## gaseous GaMe2(OEt), name: ethoxodimethylgallium
ωB97M-V//ωB97X-D3(BJ) results
proportion of O 2p character in the vertically ionised molecular orbital: 72 %
proportion of C 2p character in the vertically ionised molecular orbital: 14 %
proportion of H 1s character in the vertically ionised molecular orbital: 7 %
proportion of Ga 4p character in the vertically ionised molecular orbital: 4 %
RMS radius of the orbital vacated by vertical ionization: 1.4 Å

## gaseous CrO2, name: chromium dioxide
ωB97M-V//ωB97X-D3(BJ) results
remark: spin-contaminated
proportion of O 2p character in the vertically ionised molecular orbital: 66 %
proportion of Cr 3d character in the vertically ionised molecular orbital: 28 %
proportion of the orbital vacated on vertical ionisation lying outside the occupied shells of the free atoms: 5 %
RMS radius of the orbital vacated by vertical ionization: 1.5 Å

## gaseous LaCl2(OMe), name: dichloro(methoxo)lanthanum
ωB97M-V//ωB97X-D3(BJ) results
proportion of O 2p character in the vertically ionised molecular orbital: 64 %
proportion of Cl 3p character in the vertically ionised molecular orbital: 14 %
proportion of H 1s character in the vertically ionised molecular orbital: 12 %
proportion of C 2p character in the vertically ionised molecular orbital: 5 %
RMS radius of the orbital vacated by vertical ionization: 2.0 Å

## gaseous SnCl(OEt), name: chloro(ethoxo)tin
ωB97M-V//ωB97X-D3(BJ) results
proportion of O 2p character in the vertically ionised molecular orbital: 31 %
proportion of Sn 5s character in the vertically ionised molecular orbital: 21 %
proportion of Sn 5p character in the vertically ionised molecular orbital: 20 %
proportion of Cl 3p character in the vertically ionised molecular orbital: 13 %
proportion of H 1s character in the vertically ionised molecular orbital: 7 %
proportion of C 2p character in the vertically ionised molecular orbital: 5 %

## gaseous ZnF(OH), name: fluoro(hydroxo)zinc
ωB97M-V//ωB97X-D3(BJ) results
proportion of O 2p character in the vertically ionised molecular orbital: 92 %
RMS radius of the orbital vacated by vertical ionization: 1.1 Å

## gaseous FeO2, name: iron dioxide
ωB97M-V//ωB97X-D3(BJ) results
remark: a ground state's spin is unsure; spin-contaminated
proportion of O 2p character in the vertically ionised molecular orbital: 88 %
proportion of Fe 3d character in the vertically ionised molecular orbital: 10 %
RMS radius of the orbital vacated by vertical ionization: 1.1 Å

## gaseous SiF3(OMe), name: trifluoro(methoxy)silane
ωB97M-V//ωB97X-D3(BJ) results
proportion of O 2p character in the vertically ionised molecular orbital: 67 %
proportion of H 1s character in the vertically ionised molecular orbital: 15 %
proportion of C 2p character in the vertically ionised molecular orbital: 10 %
proportion of F 2p character in the vertically ionised molecular orbital: 5 %
RMS radius of the orbital vacated by vertical ionization: 1.4 Å

## gaseous TeO2Cl, name: chlorodioxotellurium
ωB97M-V//ωB97X-D3(BJ) results
proportion of O 2p character in the vertically ionised molecular orbital: 84 %
proportion of Cl 3p character in the vertically ionised molecular orbital: 5 %
proportion of Te 5p character in the vertically ionised molecular orbital: 4 %
RMS radius of the orbital vacated by vertical ionization: 1.6 Å

## gaseous H2SO4, name: sulfuric acid
ωB97M-V//ωB97X-D3(BJ) results
proportion of O 2p character in the vertically ionised molecular orbital: 96 %
RMS radius of the orbital vacated by vertical ionization: 1.6 Å

## gaseous InMe2(OiPr), name: isopropoxodimethylindium
ωB97M-V//ωB97X-D3(BJ) results
proportion of O 2p character in the vertically ionised molecular orbital: 73 %
proportion of C 2p character in the vertically ionised molecular orbital: 12 %
proportion of H 1s character in the vertically ionised molecular orbital: 8 %
RMS radius of the orbital vacated by vertical ionization: 1.4 Å

## gaseous OsO4, name: osmium tetroxide
ωB97M-V//ωB97X-D3(BJ) results
proportion of O 2p character in the vertically ionised molecular orbital: 99 %
RMS radius of the orbital vacated by vertical ionization: 1.6 Å

## gaseous PO2Cl, name: chlorodioxophosphorus
ωB97M-V//ωB97X-D3(BJ) results
proportion of O 2p character in the vertically ionised molecular orbital: 75 %
proportion of Cl 3p character in the vertically ionised molecular orbital: 23 %
RMS radius of the orbital vacated by vertical ionization: 1.8 Å